Relaxed structures from a DFT study of interstitial Au at the perfect 60° dislocation in Si (Fd-3m)

They can include metastable forms and reference structures, such as a clean host or a free molecule. Learned potentials proposed many of the starting structures, and made any amorphous part.

The defect in the dipole's cell (AuSi576, charge -3), relaxed in r2SCAN:
577
Lattice="18.2425 -18.9558 -1.0481 21.6862 18.9558 0.6063 0 0 15.3992" pbc="T T T"
Si 23.866 -0.396 -0.163
Si 26.026 0.446 -0.152
Si 17.619 -2.764 -0.057
Si 19.855 -16.201 0.007
Si 22.129 -15.39 0.021
Si 15.47 -3.603 0.008
Si 22.106 -3.555 -0.024
Si 24.315 -2.737 -0.002
Si 15.507 -15.446 0.059
Si 15.658 -13.093 0.13
Si 22.294 -13.026 0.072
Si 17.862 -12.256 0.086
Si 24.561 -12.257 0.114
Si 17.9 -9.896 0.106
Si 24.605 -9.865 0.112
Si 20.109 -9.084 0.083
Si 13.495 -6.845 0.144
Si 20.051 -6.721 0.054
Si 26.847 -6.637 0.131
Si 15.636 -5.957 0.087
Si 22.261 -5.921 0.055
Si 11.286 -3.184 0.143
Si 13.542 -9.166 0.172
Si 26.856 -9.061 0.173
Si 29.091 -5.728 0.199
Si 29.087 -3.262 0.155
Si 11.342 -9.903 0.337
Si 10.881 -0.935 0.328
Si 31.533 -2.606 0.365
Si 9.118 -6.148 0.477
Si 38.829 -0.439 0.518
Si 32.222 -0.289 0.463
Si 34.522 0.39 0.526
Si 6.902 -6.789 0.596
Si 9.128 -3.859 0.586
Si 34.97 2.723 0.715
Si 4.967 -2.736 0.752
Si 30.817 3.794 0.899
Si 33.034 6.743 0.875
Si 5.425 -0.402 0.966
Si 7.698 0.32 1.034
Si 1.16 0.418 0.973
Si 30.818 6.087 0.996
Si 8.404 2.627 1.133
Si 28.596 9.858 1.128
Si 28.695 3.013 1.302
Si 10.839 3.296 1.343
Si 10.845 5.751 1.299
Si 26.47 6.755 1.267
Si 13.086 9.066 1.32
Si 26.409 9.088 1.269
Si 24.287 13.07 1.341
Si 17.675 5.909 1.433
Si 24.308 5.921 1.381
Si 13.093 6.641 1.362
Si 19.887 6.705 1.426
Si 19.832 9.067 1.398
Si 15.339 9.863 1.377
Si 22.043 9.874 1.369
Si 22.083 12.233 1.391
Si 15.385 12.256 1.377
Si 17.655 13.015 1.415
Si 24.436 15.423 1.414
Si 15.619 2.724 1.497
Si 22.316 2.742 1.534
Si 17.828 3.544 1.514
Si 24.472 3.569 1.467
Si 17.83 15.378 1.466
Si 20.108 16.183 1.476
Si 13.966 -0.461 1.677
Si 20.531 -0.415 1.73
Si 16.104 0.385 1.667
Si 22.708 0.398 1.736
Si 29.108 0.771 1.694
Si 18.786 -15.402 1.943
Si 18.751 -3.569 1.885
Si 14.366 -2.813 1.928
Si 20.934 -2.762 1.877
Si 27.128 -0.321 1.893
Si 16.554 -16.25 1.964
Si 18.953 -13.043 2.001
Si 21.186 -12.233 1.998
Si 21.229 -9.868 2.008
Si 16.804 -9.102 2.036
Si 23.464 -9.076 2.027
Si 16.738 -6.749 2.013
Si 23.419 -6.7 1.993
Si 18.92 -5.929 1.971
Si 25.65 -5.885 2.034
Si 12.354 -3.913 2.046
Si 25.535 -3.505 1.961
Si 27.769 -2.621 2.037
Si 14.601 -12.272 2.066
Si 14.622 -9.934 2.094
Si 27.98 -9.911 2.117
Si 30.228 -6.607 2.142
Si 12.43 -6.197 2.121
Si 32.516 -5.874 2.25
Si 10.237 -9.173 2.299
Si 32.645 -3.487 2.286
Si 10.223 -6.871 2.362
Si 34.99 -2.765 2.352
Si 35.539 -0.442 2.441
Si 31.31 0.672 2.428
Si 5.853 -5.96 2.544
Si 8.108 -2.949 2.546
Si 37.799 0.369 2.457
Si 5.918 -3.63 2.643
Si 34.008 3.604 2.674
Si 10.834 -0.902 2.773
Si 31.807 2.936 2.778
Si 34.082 5.934 2.772
Si 2.2 -0.396 2.898
Si 4.475 0.42 2.936
Si 8.556 -0.664 2.954
Si 4.973 2.752 2.994
Si 29.72 6.813 2.962
Si 29.697 9.118 3.025
Si 7.308 3.479 3.061
Si 7.433 5.868 3.095
Si 27.549 6.031 3.206
Si 9.715 6.611 3.201
Si 11.964 9.915 3.226
Si 25.316 9.912 3.192
Si 25.337 12.247 3.24
Si 12.144 2.626 3.323
Si 27.657 3.706 3.287
Si 14.282 5.877 3.308
Si 16.516 6.689 3.344
Si 23.197 6.723 3.303
Si 16.476 9.068 3.31
Si 23.136 9.076 3.283
Si 18.713 9.854 3.322
Si 18.762 12.219 3.335
Si 20.998 13.025 3.327
Si 25.565 2.781 3.414
Si 14.39 3.494 3.385
Si 21.177 3.554 3.439
Si 21.011 5.912 3.354
Si 21.177 15.382 3.389
Si 23.411 16.229 3.366
Si 12.676 0.303 3.502
Si 18.992 2.746 3.46
Si 17.214 -0.424 3.634
Si 19.378 0.399 3.628
Si 23.849 -0.402 3.72
Si 22.1 -3.557 3.826
Si 17.628 -2.768 3.8
Si 25.994 0.458 3.757
Si 19.855 -16.2 3.858
Si 15.514 -15.445 3.906
Si 22.126 -15.383 3.87
Si 22.294 -13.021 3.921
Si 17.864 -12.257 3.936
Si 20.109 -9.085 3.932
Si 20.049 -6.722 3.902
Si 15.638 -5.961 3.943
Si 22.26 -5.923 3.905
Si 15.481 -3.605 3.854
Si 11.209 -3.003 3.856
Si 24.311 -2.741 3.853
Si 15.658 -13.089 3.972
Si 24.56 -12.253 3.961
Si 17.899 -9.896 3.955
Si 24.604 -9.864 3.961
Si 26.856 -9.064 4.023
Si 13.51 -6.879 4.048
Si 26.845 -6.641 3.981
Si 29.097 -5.754 4.047
Si 29.089 -3.306 4.004
Si 13.55 -9.19 4.052
Si 11.343 -9.913 4.192
Si 31.534 -2.648 4.213
Si 9.128 -6.098 4.315
Si 32.198 -0.338 4.309
Si 6.912 -6.756 4.438
Si 9.12 -3.797 4.41
Si 38.832 -0.445 4.371
Si 34.503 0.388 4.367
Si 4.993 -2.737 4.616
Si 34.976 2.723 4.567
Si 33.03 6.733 4.731
Si 1.144 0.422 4.817
Si 30.824 3.783 4.763
Si 5.53 -0.414 4.856
Si 30.812 6.08 4.852
Si 7.871 0.298 4.971
Si 8.437 2.633 4.994
Si 28.599 9.889 4.972
Si 26.427 6.854 5.096
Si 26.391 9.165 5.107
Si 28.726 2.97 5.244
Si 10.854 3.303 5.202
Si 10.851 5.754 5.154
Si 24.296 5.943 5.228
Si 13.097 6.641 5.214
Si 13.087 9.066 5.171
Si 19.831 9.067 5.246
Si 15.341 9.86 5.228
Si 22.043 9.875 5.215
Si 15.387 12.25 5.229
Si 22.085 12.234 5.24
Si 24.293 13.065 5.189
Si 15.605 2.725 5.343
Si 24.45 3.589 5.316
Si 17.67 5.906 5.282
Si 19.884 6.704 5.274
Si 17.657 13.008 5.265
Si 17.833 15.37 5.317
Si 24.453 15.42 5.27
Si 20.106 16.179 5.325
Si 22.299 2.754 5.38
Si 17.82 3.539 5.362
Si 13.829 -0.504 5.498
Si 15.994 0.375 5.499
Si 20.519 -0.415 5.579
Si 22.673 0.409 5.582
Si 18.753 -3.573 5.74
Si 20.934 -2.76 5.729
Si 27.23 -0.32 5.694
Si 16.556 -16.247 5.816
Si 18.789 -15.404 5.796
Si 21.187 -12.234 5.85
Si 23.421 -6.698 5.844
Si 18.927 -5.931 5.823
Si 12.281 -3.743 5.81
Si 25.54 -3.5 5.81
Si 14.368 -2.814 5.765
Si 18.953 -13.044 5.853
Si 14.613 -12.288 5.921
Si 21.23 -9.867 5.859
Si 16.808 -9.102 5.888
Si 23.465 -9.076 5.878
Si 16.745 -6.747 5.864
Si 12.383 -6.068 5.938
Si 25.654 -5.882 5.886
Si 27.788 -2.632 5.877
Si 14.637 -9.96 5.953
Si 27.981 -9.909 5.968
Si 30.232 -6.61 5.999
Si 10.242 -9.149 6.14
Si 32.52 -5.879 6.103
Si 32.651 -3.494 6.145
Si 10.215 -6.845 6.202
Si 34.994 -2.769 6.2
Si 35.531 -0.443 6.284
Si 37.8 0.371 6.303
Si 31.389 0.644 6.256
Si 5.869 -5.948 6.399
Si 8.17 -2.945 6.42
Si 29.093 0.891 6.362
Si 5.962 -3.616 6.508
Si 34.029 3.607 6.531
Si 31.835 2.932 6.627
Si 34.09 5.936 6.625
Si 2.183 -0.399 6.724
Si 4.436 0.431 6.744
Si 4.972 2.756 6.835
Si 29.716 6.848 6.802
Si 8.759 -0.719 6.912
Si 7.308 3.493 6.901
Si 7.432 5.877 6.941
Si 29.7 9.149 6.866
Si 27.507 6.171 7.019
Si 27.585 3.887 7.053
Si 9.715 6.616 7.05
Si 23.135 9.088 7.135
Si 11.966 9.914 7.079
Si 25.314 9.932 7.056
Si 25.345 12.264 7.099
Si 12.148 2.596 7.183
Si 25.567 2.799 7.238
Si 14.388 3.484 7.24
Si 14.281 5.87 7.161
Si 21.008 5.917 7.205
Si 16.515 6.685 7.196
Si 23.192 6.735 7.154
Si 16.476 9.063 7.161
Si 18.713 9.849 7.174
Si 18.762 12.214 7.186
Si 20.997 13.019 7.177
Si 21.172 15.376 7.236
Si 23.401 16.224 7.208
Si 18.985 2.749 7.309
Si 21.169 3.559 7.289
Si 12.743 0.279 7.43
Si 17.193 -0.421 7.452
Si 23.825 -0.391 7.53
Si 19.361 0.399 7.462
Si 25.97 0.454 7.526
Si 17.616 -2.762 7.644
Si 19.862 -16.203 7.709
Si 22.133 -15.39 7.722
Si 15.468 -3.601 7.709
Si 22.106 -3.552 7.675
Si 24.316 -2.728 7.7
Si 15.519 -15.447 7.763
Si 15.661 -13.094 7.831
Si 22.297 -13.025 7.772
Si 17.865 -12.255 7.787
Si 24.563 -12.257 7.814
Si 17.902 -9.895 7.806
Si 24.606 -9.864 7.813
Si 20.111 -9.082 7.784
Si 13.497 -6.839 7.844
Si 20.052 -6.719 7.755
Si 26.849 -6.636 7.833
Si 15.638 -5.954 7.788
Si 22.263 -5.917 7.756
Si 11.287 -3.179 7.843
Si 13.547 -9.158 7.872
Si 26.858 -9.061 7.874
Si 29.1 -5.744 7.899
Si 29.103 -3.289 7.859
Si 11.347 -9.887 8.036
Si 10.881 -0.931 8.03
Si 31.551 -2.624 8.061
Si 9.12 -6.139 8.177
Si 38.846 -0.444 8.217
Si 32.24 -0.313 8.187
Si 34.53 0.382 8.228
Si 6.902 -6.774 8.295
Si 9.129 -3.852 8.286
Si 34.986 2.716 8.423
Si 4.967 -2.738 8.453
Si 30.821 3.839 8.581
Si 33.04 6.762 8.572
Si 5.426 -0.404 8.666
Si 7.698 0.319 8.734
Si 1.172 0.414 8.673
Si 30.823 6.126 8.686
Si 29.06 0.923 8.808
Si 8.405 2.626 8.834
Si 28.593 9.876 8.826
Si 28.651 3.177 8.954
Si 10.84 3.296 9.044
Si 10.846 5.75 9
Si 26.419 6.858 8.972
Si 13.087 9.063 9.022
Si 26.383 9.165 8.973
Si 24.289 13.066 9.046
Si 17.674 5.911 9.134
Si 24.29 5.943 9.076
Si 13.094 6.639 9.063
Si 19.887 6.707 9.129
Si 19.832 9.068 9.1
Si 15.341 9.858 9.08
Si 22.043 9.875 9.071
Si 15.389 12.248 9.083
Si 22.083 12.233 9.093
Si 17.659 13.008 9.116
Si 24.437 15.419 9.116
Si 15.618 2.726 9.198
Si 22.299 2.754 9.226
Si 17.827 3.547 9.216
Si 24.449 3.591 9.151
Si 17.837 15.371 9.169
Si 20.113 16.18 9.176
Si 13.964 -0.458 9.381
Si 20.513 -0.412 9.423
Si 16.101 0.387 9.372
Si 22.681 0.411 9.424
Si 27.203 -0.265 9.481
Si 18.792 -15.4 9.644
Si 18.75 -3.568 9.584
Si 14.367 -2.81 9.629
Si 20.933 -2.757 9.575
Si 16.562 -16.25 9.667
Si 18.956 -13.041 9.701
Si 21.189 -12.229 9.698
Si 21.234 -9.863 9.708
Si 16.802 -9.104 9.736
Si 23.469 -9.067 9.727
Si 16.737 -6.749 9.713
Si 23.429 -6.687 9.692
Si 18.92 -5.928 9.671
Si 25.662 -5.865 9.734
Si 12.354 -3.908 9.747
Si 25.555 -3.477 9.657
Si 27.799 -2.583 9.723
Si 14.594 -12.277 9.763
Si 14.619 -9.937 9.793
Si 27.981 -9.911 9.817
Si 12.432 -6.191 9.821
Si 30.23 -6.608 9.851
Si 10.241 -9.16 9.998
Si 32.518 -5.874 9.954
Si 32.646 -3.487 9.996
Si 34.993 -2.767 10.05
Si 31.145 0.687 10.023
Si 10.225 -6.86 10.062
Si 35.556 -0.447 10.134
Si 37.811 0.369 10.149
Si 5.853 -5.959 10.249
Si 8.108 -2.948 10.248
Si 5.918 -3.629 10.346
Si 31.773 2.923 10.449
Si 33.984 3.589 10.361
Si 10.833 -0.901 10.477
Si 34.073 5.924 10.465
Si 2.204 -0.399 10.601
Si 4.477 0.419 10.638
Si 8.555 -0.663 10.655
Si 4.974 2.751 10.695
Si 29.723 6.844 10.653
Si 29.7 9.142 10.721
Si 7.309 3.478 10.761
Si 7.434 5.867 10.795
Si 27.613 3.838 10.921
Si 27.528 6.131 10.872
Si 9.716 6.611 10.901
Si 11.965 9.915 10.928
Si 25.312 9.922 10.923
Si 12.145 2.626 11.025
Si 14.283 5.877 11.01
Si 16.517 6.688 11.048
Si 23.195 6.726 11.011
Si 16.477 9.067 11.015
Si 23.135 9.079 10.989
Si 18.715 9.852 11.026
Si 18.764 12.217 11.039
Si 25.335 12.254 10.957
Si 21 13.022 11.03
Si 25.561 2.827 11.086
Si 14.391 3.494 11.087
Si 21.178 3.556 11.143
Si 21.01 5.914 11.06
Si 21.179 15.38 11.091
Si 23.413 16.225 11.07
Si 12.675 0.303 11.206
Si 18.993 2.748 11.163
Si 17.218 -0.423 11.338
Si 19.383 0.401 11.333
Si 23.878 -0.377 11.367
Si 26.026 0.505 11.359
Si 22.111 -3.545 11.521
Si 17.629 -2.767 11.5
Si 24.323 -2.722 11.546
Si 19.856 -16.199 11.559
Si 15.504 -15.443 11.599
Si 22.126 -15.382 11.57
Si 22.294 -13.02 11.62
Si 17.863 -12.255 11.634
Si 20.11 -9.081 11.631
Si 20.054 -6.716 11.6
Si 15.638 -5.96 11.643
Si 22.265 -5.913 11.602
Si 15.482 -3.604 11.554
Si 11.208 -3.003 11.557
Si 15.655 -13.088 11.669
Si 24.56 -12.252 11.66
Si 17.901 -9.894 11.654
Si 24.606 -9.861 11.66
Si 26.857 -9.06 11.721
Si 13.511 -6.879 11.747
Si 26.848 -6.636 11.681
Si 29.094 -5.737 11.747
Si 29.092 -3.282 11.702
Si 13.55 -9.19 11.75
Si 11.344 -9.913 11.888
Si 31.524 -2.615 11.904
Si 32.162 -0.29 11.919
Si 9.128 -6.099 12.017
Si 34.488 0.391 12.033
Si 6.912 -6.76 12.142
Si 9.12 -3.798 12.112
Si 38.83 -0.445 12.069
Si 4.993 -2.738 12.32
Si 29.183 0.662 12.318
Si 34.964 2.721 12.255
Si 30.798 3.801 12.422
Si 33.03 6.734 12.423
Si 1.143 0.422 12.516
Si 30.811 6.091 12.538
Si 5.53 -0.415 12.559
Si 7.87 0.297 12.673
Si 8.437 2.633 12.695
Si 28.699 2.929 12.731
Si 28.601 9.884 12.679
Si 26.448 6.824 12.831
Si 26.401 9.143 12.829
Si 10.854 3.303 12.902
Si 10.851 5.755 12.854
Si 24.304 5.938 12.932
Si 13.097 6.642 12.915
Si 13.087 9.068 12.873
Si 15.34 9.862 12.93
Si 22.044 9.873 12.923
Si 22.086 12.232 12.946
Si 15.385 12.254 12.934
Si 24.294 13.064 12.905
Si 15.608 2.723 13.045
Si 24.462 3.585 13.02
Si 17.672 5.904 12.985
Si 19.886 6.701 12.981
Si 19.832 9.065 12.951
Si 17.656 13.011 12.966
Si 17.83 15.372 13.019
Si 24.453 15.42 12.979
Si 20.104 16.179 13.024
Si 22.311 2.751 13.081
Si 17.824 3.537 13.067
Si 13.832 -0.506 13.199
Si 15.999 0.373 13.202
Si 20.555 -0.409 13.273
Si 27.198 -0.301 13.316
Si 22.723 0.409 13.271
Si 18.76 -3.57 13.438
Si 20.943 -2.758 13.427
Si 16.545 -16.246 13.51
Si 18.781 -15.404 13.493
Si 21.184 -12.235 13.548
Si 23.419 -6.7 13.542
Si 18.93 -5.929 13.522
Si 12.28 -3.748 13.51
Si 25.537 -3.503 13.506
Si 14.367 -2.817 13.465
Si 18.949 -13.045 13.55
Si 14.609 -12.289 13.618
Si 21.228 -9.869 13.558
Si 16.808 -9.101 13.587
Si 23.463 -9.077 13.577
Si 16.747 -6.746 13.563
Si 12.38 -6.075 13.638
Si 25.65 -5.884 13.584
Si 27.766 -2.613 13.562
Si 14.636 -9.961 13.652
Si 27.981 -9.905 13.666
Si 30.226 -6.597 13.699
Si 10.238 -9.164 13.84
Si 32.513 -5.859 13.8
Si 32.639 -3.466 13.841
Si 10.212 -6.857 13.902
Si 34.987 -2.757 13.897
Si 31.388 0.69 13.896
Si 35.509 -0.43 13.969
Si 37.785 0.372 13.996
Si 5.87 -5.954 14.103
Si 8.169 -2.947 14.122
Si 5.962 -3.62 14.21
Si 34.004 3.604 14.216
Si 31.797 2.955 14.301
Si 34.086 5.933 14.319
Si 2.177 -0.394 14.426
Si 4.433 0.432 14.445
Si 4.971 2.757 14.535
Si 29.722 6.817 14.504
Si 8.758 -0.722 14.613
Si 7.308 3.494 14.601
Si 7.432 5.878 14.64
Si 29.698 9.123 14.57
Si 27.668 3.682 14.728
Si 27.558 6.008 14.707
Si 9.714 6.619 14.749
Au 29.199 0.298 14.776
Si 23.141 9.078 14.839
Si 11.964 9.922 14.778
Si 25.326 9.908 14.774
Si 25.351 12.247 14.809
Si 12.148 2.594 14.883
Si 25.575 2.772 14.947
Si 14.388 3.483 14.939
Si 14.28 5.87 14.861
Si 21.017 5.91 14.909
Si 16.514 6.684 14.896
Si 23.203 6.724 14.862
Si 16.474 9.063 14.861
Si 18.711 9.851 14.874
Si 18.76 12.216 14.887
Si 20.994 13.021 14.878
Si 21.169 15.379 14.937
Si 23.397 16.229 14.91
Si 18.996 2.745 15.011
Si 21.184 3.55 14.995
Si 17.21 -0.422 15.15
Si 12.742 0.276 15.129
Si 19.386 0.397 15.16
